DFT results

* α-cristobalite SiO2(101) with 4.9 single silanols per nm², band of the bend of CH bonded to two C and Hf (mixed with the rock of CH3 bonded to N; the 2nd highest in wavenumber of 5 such; 2 modes per cell) at the reacting site before the step O-Hf(C5H5)(NMe2)2* → O-HfH(C5H5)(NMe2)* + MeN=CH2 (earlier: HfCp(NMe2)3 binds at O-H and loses NMe2 as HNMe2), 1.6 nm² cell: DFT (PBEsol) (remark: such values missed their lab check in r2SCAN+rVV10) harmonic wavenumber (intensity-weighted mean) 1056 cm-1
* Ge(110) with adsorbed H covering the rest of the surface, band of the Ge-H stretch of GeH bonded to three Ge (one mode per cell) at the reacting site before the step SiH2Cl2(g) → SiHCl2* + H* (at two bonded surface atoms (bare Ge and bare Ge)), 1.4 nm² cell: DFT (PBEsol) harmonic wavenumber 1958 cm-1